DFT results

Compound, Method, Remark, Segregation energy from the same defect in bulk CuAl2 (negative if bound) [eV]
diffusion of the pair of substitutional Ru and a vacancy on Al sites along the (112)[1-10] symmetric tilt grain boundary in θ-CuAl2, PBEsol, "not checked against measurements; the defect's lowest form includes an antisite, and might come apart", -2.79